{"formula": "NiP2", "sg": "Pa-3", "case": "constrained to the PtP2 lattice", "xc": "r2SCAN", "remark": "doubtful: the k-mesh, or the interpolation on it, may be too coarse", "G_Hill [GPa]": 82.48, "modulus of elasticity (Hill average) [GPa]": 175.0, "elastic stiffness constant C11 [GPa]": 208.9, "elastic stiffness constant C12 [GPa]": -4.84, "elastic stiffness constant C44 [GPa]": 69.30}
{"formula": "C6H22F4N2Sn", "sg": "P-1", "xc": "rVV10", "G_Hill [GPa]": 6.70, "modulus of elasticity (Hill average) [GPa]": 17.25, "ν (Hill average)": 0.288}
{"formula": "Hg6TeS5", "sg": "P31m", "xc": "Stillinger-Weber (force field)", "G_Hill [GPa]": 22.07, "modulus of elasticity (Hill average) [GPa]": 59.32, "elastic stiffness constant C11 [GPa]": 94.59, "elastic stiffness constant C12 [GPa]": 50.28, "elastic stiffness constant C13 [GPa]": 45.39, "elastic stiffness constant C33 [GPa]": 98.98}
{"formula": "AlGa3Si4O14", "sg": "P1", "xc": "SevenNet-0 (machine-learned potential)", "G_Hill [GPa]": 64.43, "modulus of elasticity (Hill average) [GPa]": 162.0, "ν (Hill average)": 0.257, "speed of sound (longitudinal, polycrystalline) [km/s]": 7.197, "polycrystalline transverse sound velocity [km/s]": 4.114, "Θ_D (elastic) [K]": 605.6}
{"formula": "Cs2LiInCl6", "sg": "Fm-3m", "xc": "r2SCAN", "G_Hill [GPa]": 13.80, "modulus of elasticity (Hill average) [GPa]": 34.95, "elastic stiffness constant C11 [GPa]": 38.30, "elastic stiffness constant C12 [GPa]": 18.32, "elastic stiffness constant C44 [GPa]": 17.13}
{"formula": "Cr5Fe3", "sg": "Cmmm", "xc": "MACE-MPA-0 (machine-learned potential)", "G_Hill [GPa]": 102.2, "modulus of elasticity (Hill average) [GPa]": 256.2, "ν (Hill average)": 0.253, "speed of sound (longitudinal, polycrystalline) [km/s]": 6.363, "polycrystalline transverse sound velocity [km/s]": 3.660, "Θ_D (elastic) [K]": 534.2}
{"formula": "CoPt3Ni4", "sg": "Imm2", "xc": "PET-OMat-S (machine-learned potential)", "G_Hill [GPa]": 86.32, "modulus of elasticity (Hill average) [GPa]": 226.7, "ν (Hill average)": 0.313, "speed of sound (longitudinal, polycrystalline) [km/s]": 4.704, "polycrystalline transverse sound velocity [km/s]": 2.455, "Θ_D (elastic) [K]": 350.2}
{"formula": "Y2ZnGeN4", "sg": "I-42m", "xc": "PBEsol", "G_Hill [GPa]": 28.91, "modulus of elasticity (Hill average) [GPa]": 80.61, "elastic stiffness constant C11 [GPa]": 158.0, "elastic stiffness constant C12 [GPa]": 112.7, "elastic stiffness constant C13 [GPa]": 111.9}
{"formula": "Zr2MoGe6", "sg": "C222", "xc": "PET-OMat-S (machine-learned potential)", "G_Hill [GPa]": 84.08, "modulus of elasticity (Hill average) [GPa]": 205.8, "ν (Hill average)": 0.224, "speed of sound (longitudinal, polycrystalline) [km/s]": 5.572, "polycrystalline transverse sound velocity [km/s]": 3.323, "Θ_D (elastic) [K]": 423.4}
{"formula": "ZnCd2MgTe4", "sg": "P-42m", "xc": "PET-MAD-S 1.6 (machine-learned potential)", "G_Hill [GPa]": 15.94, "modulus of elasticity (Hill average) [GPa]": 42.19, "elastic stiffness constant C11 [GPa]": 53.04, "elastic stiffness constant C12 [GPa]": 33.02, "elastic stiffness constant C13 [GPa]": 33.43, "elastic stiffness constant C33 [GPa]": 53.00}
{"formula": "InAl5Pd3Ru3", "sg": "Cmm2", "xc": "PET-OMAD-S (machine-learned potential)", "G_Hill [GPa]": 80.62, "modulus of elasticity (Hill average) [GPa]": 209.4, "ν (Hill average)": 0.299, "speed of sound (longitudinal, polycrystalline) [km/s]": 5.725, "polycrystalline transverse sound velocity [km/s]": 3.066, "Θ_D (elastic) [K]": 422.2}
{"formula": "AuMgCaSi2", "sg": "I-4m2", "xc": "MACE-MPA-0 (machine-learned potential)", "G_Hill [GPa]": 39.31, "modulus of elasticity (Hill average) [GPa]": 100.4, "elastic stiffness constant C11 [GPa]": 130.3, "elastic stiffness constant C12 [GPa]": 34.77, "elastic stiffness constant C13 [GPa]": 49.64, "elastic stiffness constant C33 [GPa]": 150.6}
{"formula": "BiZr6Ti", "sg": "P-3", "xc": "MACE-MPA-0 (machine-learned potential)", "G_Hill [GPa]": 30.77, "modulus of elasticity (Hill average) [GPa]": 80.87, "maximum zone-centre vibrational frequency of the computational cell [1/cm]": 171.5, "energy relative to the ordered Pm-3 structure [meV/atom]": 4.029, "ν (Hill average)": 0.314, "speed of sound (longitudinal, polycrystalline) [km/s]": 3.930}
{"formula": "AlGa3N4", "sg": "Pmm2", "xc": "PET-OMat-S (machine-learned potential)", "G_Hill [GPa]": 111.0, "modulus of elasticity (Hill average) [GPa]": 274.2, "ν (Hill average)": 0.235, "calculated Vickers hardness (empirical relation) [GPa]": 16.75, "speed of sound (longitudinal, polycrystalline) [km/s]": 7.788, "polycrystalline transverse sound velocity [km/s]": 4.581}
{"formula": "B1 NaH", "xc": "PBEsol", "G_Hill [GPa]": 20.44, "modulus of elasticity (Hill average) [GPa]": 47.81, "elastic stiffness constant C11 [GPa]": 47.80, "elastic stiffness constant C12 [GPa]": 12.30, "elastic stiffness constant C44 [GPa]": 22.45}
{"formula": "TaAlPb2O6", "sg": "Fm-3m", "xc": "SevenNet-0+D3(BJ) (machine-learned potential)", "G_Hill [GPa]": 86.45, "modulus of elasticity (Hill average) [GPa]": 224.5, "elastic stiffness constant C11 [GPa]": 279.7, "elastic stiffness constant C12 [GPa]": 138.7, "elastic stiffness constant C44 [GPa]": 99.04, "ν (Hill average)": 0.298}
{"formula": "Ni3SrO4", "sg": "Cmmm", "xc": "MACE-MPA-0 (machine-learned potential)", "G_Hill [GPa]": 36.15, "modulus of elasticity (Hill average) [GPa]": 91.04, "ν (Hill average)": 0.259, "speed of sound (longitudinal, polycrystalline) [km/s]": 4.878, "polycrystalline transverse sound velocity [km/s]": 2.781, "Θ_D (elastic) [K]": 376.9}
{"formula": "SnSr2O2S2", "sg": "C2/m", "xc": "r2SCAN", "G_Hill [GPa]": 32.40, "modulus of elasticity (Hill average) [GPa]": 83.60, "ν (Hill average)": 0.290, "speed of sound (longitudinal, polycrystalline) [km/s]": 4.870, "polycrystalline transverse sound velocity [km/s]": 2.648}
{"formula": "TaIr7", "sg": "Fm-3m", "xc": "GFN1-xTB (tight binding)", "G_Hill [GPa]": 153.1, "modulus of elasticity (Hill average) [GPa]": 377.8, "elastic stiffness constant C11 [GPa]": 415.1, "elastic stiffness constant C12 [GPa]": 147.8, "elastic stiffness constant C44 [GPa]": 167.6, "ν (Hill average)": 0.234}
{"formula": "NaHgSe", "sg": "C2/m", "xc": "MACE-MPA-0 (machine-learned potential)", "remark": "doubtful: it relaxed to a cell whose proportions differ from the given one's by over 8%", "G_Hill [GPa]": 3.69, "modulus of elasticity (Hill average) [GPa]": 9.61, "ν (Hill average)": 0.303, "speed of sound (longitudinal, polycrystalline) [km/s]": 1.591, "polycrystalline transverse sound velocity [km/s]": 0.845, "Θ_D (elastic) [K]": 88.15}
{"formula": "Ga3AlSbAs3", "sg": "P3m1", "xc": "PET-OMat-S (machine-learned potential)", "G_Hill [GPa]": 32.83, "modulus of elasticity (Hill average) [GPa]": 82.01, "elastic stiffness constant C11 [GPa]": 100.2, "elastic stiffness constant C12 [GPa]": 34.76, "elastic stiffness constant C13 [GPa]": 25.45, "elastic stiffness constant C33 [GPa]": 118.8}
{"formula": "Pt4IrNi3", "sg": "I4/mmm", "xc": "SevenNet-l3i5 (machine-learned potential)", "G_Hill [GPa]": 83.27, "modulus of elasticity (Hill average) [GPa]": 225.0, "elastic stiffness constant C11 [GPa]": 384.9, "elastic stiffness constant C12 [GPa]": 158.7, "elastic stiffness constant C13 [GPa]": 219.0, "elastic stiffness constant C33 [GPa]": 304.4}
{"formula": "Ga5P2AsSb2", "sg": "I-4m2", "xc": "PET-OMAD-S+D3(BJ) (machine-learned potential)", "G_Hill [GPa]": 33.28, "modulus of elasticity (Hill average) [GPa]": 85.75, "elastic stiffness constant C11 [GPa]": 118.2, "elastic stiffness constant C12 [GPa]": 31.81, "elastic stiffness constant C13 [GPa]": 52.97, "elastic stiffness constant C33 [GPa]": 95.91}
{"formula": "Co4FeZr", "sg": "F-43m", "xc": "EAM (force field)", "G_Hill [GPa]": 71.97, "modulus of elasticity (Hill average) [GPa]": 192.2, "elastic stiffness constant C11 [GPa]": 264.2, "elastic stiffness constant C12 [GPa]": 159.4, "elastic stiffness constant C44 [GPa]": 89.03, "ν (Hill average)": 0.335}
{"formula": "SrZrBiSbO8", "sg": "Cm", "xc": "SevenNet-0 (machine-learned potential)", "G_Hill [GPa]": 52.39, "modulus of elasticity (Hill average) [GPa]": 137.3, "ν (Hill average)": 0.311, "speed of sound (longitudinal, polycrystalline) [km/s]": 5.601, "polycrystalline transverse sound velocity [km/s]": 2.936, "Θ_D (elastic) [K]": 400.8}
{"formula": "InCuPdZr", "sg": "P-43m", "xc": "PET-OMAD-S (machine-learned potential)", "G_Hill [GPa]": 42.30, "modulus of elasticity (Hill average) [GPa]": 114.5, "maximum zone-centre vibrational frequency of the computational cell [1/cm]": 199.1, "energy relative to the ordered F-43m structure [meV/atom]": 4.615, "ν (Hill average)": 0.353, "speed of sound (longitudinal, polycrystalline) [km/s]": 4.471}
{"formula": "C6N4", "sg": "P21/c", "xc": "rVV10", "G_Hill [GPa]": 4.82, "modulus of elasticity (Hill average) [GPa]": 12.62, "ν (Hill average)": 0.309}
{"formula": "Y2CI2", "sg": "P-3m1", "xc": "vdW-DF-cx", "G_Hill [GPa]": 25.22, "modulus of elasticity (Hill average) [GPa]": 62.58, "elastic stiffness constant C11 [GPa]": 122.8, "elastic stiffness constant C12 [GPa]": 32.30, "elastic stiffness constant C13 [GPa]": 10.72}
{"formula": "Mn4Ta2GeSi", "sg": "P4/mmm", "case": "constrained to the V2Mn4GeSi lattice", "xc": "PET-OMat-S (machine-learned potential)", "G_Hill [GPa]": 132.9, "modulus of elasticity (Hill average) [GPa]": 350.5, "elastic stiffness constant C11 [GPa]": 501.9, "elastic stiffness constant C12 [GPa]": 231.7, "elastic stiffness constant C13 [GPa]": 214.7, "elastic stiffness constant C33 [GPa]": 569.0}
{"formula": "BaGeO3", "sg": "R-3m", "case": "constrained to the BaSiO3 lattice", "xc": "rigid-ion Morse (force field)", "G_Hill [GPa]": 82.99, "modulus of elasticity (Hill average) [GPa]": 215.8, "elastic stiffness constant C11 [GPa]": 280.6, "elastic stiffness constant C12 [GPa]": 125.2, "elastic stiffness constant C13 [GPa]": 99.95, "elastic stiffness constant C33 [GPa]": 425.1}
{"formula": "Zn3Cd2MgS6", "sg": "P3m1", "case": "P3m1 atomic arrangement with 21% mixed pairs", "xc": "PET-MAD-S 1.6+D3(BJ) (machine-learned potential)", "G_Hill [GPa]": 22.63, "modulus of elasticity (Hill average) [GPa]": 61.08, "elastic stiffness constant C11 [GPa]": 102.8, "elastic stiffness constant C12 [GPa]": 49.57, "elastic stiffness constant C13 [GPa]": 45.12, "elastic stiffness constant C33 [GPa]": 125.8}
{"formula": "Sn6CuPt", "sg": "R-3", "xc": "PET-OMAD-S (machine-learned potential)", "G_Hill [GPa]": 16.41, "modulus of elasticity (Hill average) [GPa]": 45.52, "elastic stiffness constant C11 [GPa]": 93.84, "elastic stiffness constant C12 [GPa]": 65.38, "elastic stiffness constant C13 [GPa]": 54.39, "elastic stiffness constant C33 [GPa]": 75.70}